Simulation summary

Crystal; Symmetry; Functional; Remark; Enthalpy of formation [eV per atom]
orthorhombic GaAlNSb; Pmn21; PBEsol+D4; -; -0.21
tetragonal RbAgSe; P4/nmm; HSE06 hybrid DFT; -; -0.75
InB5P3Sb3; P3m1; DFT (PBEsol); -; 0.10
rhombohedral Sr3Ca3SiS8; R-3m; rev-vdW-DF2; -; -1.94
monoclinic Lu2CuAl3; Cm; r2SCAN+SOC; -; -0.48
rhombohedral MgCd2Zn2Te5; R3m; r2SCAN meta-GGA; -; -0.64
cubic MnNi3S4; P-43m; DFT (PBEsol); -; -0.59
tetragonal Cu3P2; P-4m2; DFT (PBEsol); -; 0.03
tetragonal Hf5BN4; I4/m; vdW-DF3-opt1; -; -1.78
cubic WIrGe; F-43m; HSE06 hybrid DFT; -; 0.00
trigonal Zr5S2Se6Te2; P3m1; DFT-LDA; doubtful: it includes the strain energy of another functional's geometry; -1.28
monoclinic W2SeSO8; Cm; DFT (PBEsol); -; -1.40
TiWAu; P-3m1; PET-OMAD-S (machine-learned potential); -; -0.08
monoclinic BaSrBiTaO6; Cm; DFT-LDA; -; -2.93
antiperovskite Y3AlC; -; HSE06 hybrid DFT; doubtful: it includes the strain energy of another functional's geometry; -0.57
rhombohedral SrAuNiZn; R3m; BEEF-vdW; -; -0.31
tetragonal CsKMg2P2; P4mm; DFT-LDA; -; -0.70
monoclinic Ge2BiSbS5; Cm; DFT (PBEsol); -; -0.28
monoclinic LaHTeSe; Pm; HSE06 hybrid DFT; -; -1.22
tetragonal LaSc2In2Ga; I4/mmm; r2SCAN meta-GGA; -; -0.57
Rb2CaCl2I2; I4/mmm; r2SCAN+D3(BJ); -; -2.32
tetragonal ZrTi2CuGa2; I4/mmm; BEEF-vdW; -; -0.33
Sr2CdO3; Immm; HSE06 hybrid DFT; -; -2.21
orthorhombic InGaAl3P5; Imm2; r2SCAN+SOC; -; -0.62